With hybrid DFT (HSE06), we obtain for silver-site magnesium in tetragonal La$_2$RuAgC (P4/mmm, #123) (1 in 6) an energy of substitution of 0.4 eV. With r²SCAN+SOC, we obtain for calcium-site strontium in tetragonal CaIrAl$_4$Si$_2$ (P4/mmm, #123) (1 in 4) an energy of substitution of -0.1 eV. With rSCAN, we obtain for germanium-site phosphorus (site 2 of 3) in monoclinic Sn$_2$Ge$_3$Si$_7$ (Pm, #6) (1 in 6) (remark: doubtful: it includes the strain energy of another functional's geometry) an energy of substitution of 0.6 eV. Calculations on carbon-site phosphorus (site 2 of 2) in monoclinic LiC$_2$O$_2$ (C2/m, #12) (1 in 20) with DFT (LDA) (remark: doubtful: it includes the strain energy of another functional's geometry) yield an energy of substitution of 0.8 eV. Calculations on nickel-site iron in triclinic Ca$_3$NiGa$_3$ (P$\bar{1}$, #2) (1 in 4) with DFT (PBEsol) yield an energy of substitution of 1.1 eV. Calculations on tungsten-site chromium (next to 6 Te) in trigonal W$_2$Mo$_2$STe$_7$ (P3m1, #156) (1 in 6) with MACE-MPA-0 (machine-learned potential) (remark: doubtful: it includes the strain energy of another functional's geometry) yield an energy of substitution of 0.4 eV. Calculations on carbon-site phosphorus in beta-CdC$_2$O$_4$ (1 in 8) with r²SCAN+D3(BJ) yield an energy of substitution of -0.3 eV. With SOGGA, we obtain for Si substituting for As (site 4 of 7) in Ga4Al3As7 (Imm2) (1 in 14) (remark: doubtful: it includes the strain energy of another functional's geometry) an energy of substitution of 1.4 eV.